{"compound": "unsupported 6-cation-layer HfO2 (101) slab cleaved from the tetragonal P42/nmc phase", "system": "indexed with a = 3.6 Å, b = 3.6 Å, c = 5.2 Å, no adsorbates, Ba-doped in the first cation layer, 1 Ba on Hf sites and 1 O vacancy per 45 Å² cell", "method": "r2SCAN+rVV10", "remark": "not checked against measurements; the doped film is only metastable", "solution energy (taking up rock-salt BaO and giving off monoclinic HfO2) [eV per Ba]": -2.018, "doping-induced change in the vacuum level difference (dopant-side surface minus opposite surface) [eV]": -1.28}